{"compound": "ordered CeCd0.5Hg0.5O3", "space_group": "#155", "system": "+3.6% biaxial strain in the (11-20) plane, other dimensions held", "method": "PBEsol", "remark": "doubtful", "hole effective mass (harmonic mean over directions) [m_0]": 3.180}
{"compound": "NiCoSi4", "space_group": "#123", "method": "LDA", "V/N [Å³/atom]": 12.4}